{"formula": "hexagonal LiSrP", "sg": "P6₃/mmc", "case": "temperature: 600, bands: hse06, carriers: electrons, doping: 19", "xc": "derived from strained cells' stresses (r2SCAN)", "longitudinal sound velocity [km s⁻¹]": 5.7}
{"formula": "rhombohedral Rb₃Au₃Sb₂", "sg": "R3̄m", "case": "temperature: 600, carriers: holes, doping: 19", "xc": "derived from strained cells' stresses (r2SCAN+rVV10)", "longitudinal sound velocity [km s⁻¹]": 2.2}